Simulation summary

formula & system & theory & remark & quadrupole coupling C_Q of ²H [MHz] & field-gradient asymmetry η \\
\hline
low-density amorphous structure of InGaZnO4 at 5.24 grams per cubic centimetre & H atom (neighbours Ga at 1.64 Å (which has 3 O), Ga at 1.85 Å (3 O); nearest O at 2.71 and 2.76 Å) at an O vacancy holding two H (charge 0; as two H on metals; the missing O was bonded to 2 Ga and 1 Zn; nearest metals Ga at 1.7 Å, Ga at 1.9 Å, Zn at 3.4 Å, In at 3.9 Å and Ga at 4.1 Å) & HSE06 on r2SCAN geometries & such values missed their lab check, which had only other elements; a learned potential made the glass & 0.087 & 0.10 \\